DFT results

When an O atom (neighbours Ga at 1.89 Å (which has 3 O), Zn at 1.99 Å (4 O), Zn at 2.01 Å (4 O), Ga at 2.34 Å (5 O); 1.63 Å from the defect) at an O vacancy holding one H (charge -1; as H on metal; the missing O was bonded to 2 Ga and 2 Zn; nearest metals Zn at 2.0 Å, Ga at 2.0 Å, Zn at 2.0 Å, Ga at 2.4 Å and Zn at 3.3 Å) in a-InGaZnO₄ is calculated with DFT-r2SCAN (remark: such values missed their lab check; a learned potential made the glass; metals trap two of the electrons, and in HSE06 such forms are almost never as stable as charge +1), the quadrupole coupling C_Q of ¹⁷O is 3.48 MHz and the field-gradient asymmetry η is 0.50.